DFT results

Crystal; Symmetry; Theory; Mean force constant of Ge (r2SCAN) [N/m]
YbPtGe; Pnma, no. 62; r2SCAN, harmonic; 124